Computed values

MoPt2SiGe2 (Pmc21) | PET-OMAD-S (machine-learned potential) | bulk modulus K: 182 GPa
NaAgZn2In2S6 (Pm) | GGA-PBEsol | bulk modulus K: 57 GPa